Simulation summary

Ba$_{2}$MnB$_{2}$O$_{6}$ (C2/m, No. 12) was studied in HISS (remark: not the ground state), where its net moment equals 0.45 μB/atom. a MgMnSi(100) slab (P4/nmm, No. 129) (7.6 Å thick film) was studied in HSE06 hybrid DFT (remark: doubtful: the result may owe much to the strain of another method's geometry), where its net moment equals 1.25 μB/atom.